Computed values

amorphous InGaZnO4 of low density (4.75 g/cm³), O atom (bonded to 1 In and 2 Ga; 3.45 Å from the defect) at interstitial H (charge -1; as H on metal; nearest metals Ga at 1.7 Å, Zn at 1.8 Å, Ga at 3.1 Å, In at 3.4 Å and In at 3.5 Å) by HSE06 on r²SCAN geometries (remark: such values missed their lab check; a learned potential made the glass; usually not the lowest form at this charge) => ¹⁷O quadrupole coupling C_Q (eQV_zz/h) 4.88 MHz